Q: What does r²SCAN give for CaBiO2Br in P21/m?
A: The mean Bader basin volume (Ca) is 12.9 Å³, the mean Bader basin volume (Bi) is 23.0 Å³, the mean Bader basin volume (O) is 15.3 Å³ and the mean Bader basin volume (Br) is 38.8 Å³.

Q: What does r²SCAN give for In2Mg3Sr2 in C2/m, no. 12?
A: The shear modulus is 18.4 GPa, the Young's modulus is 46.6 GPa, the Poisson ratio is 0.26, the density is 3.81 g/cm³, the hydrostatic bulk modulus is 32.3 GPa and the universal anisotropy index is 1.0.

Q: What does r²SCAN give for Rh5TiZr4 in P4/mmm, no. 123?
A: The states at the Fermi level is 1.11 per eV per atom.

Q: What does r²SCAN give for Ga2Pt3Y in P63/mmc, no. 194?
A: The field gradient Vzz (Y) is -3.76 ×10²¹ V/m², the field gradient's asymmetry (Y) is 0.00, the field gradient Vzz (Ga) is 5.10 ×10²¹ V/m², the field gradient's asymmetry (Ga) is 0.00, the quadrupole coupling size (Ga) is 21.1 MHz and the highest NQR line (Ga) is 10.5 MHz.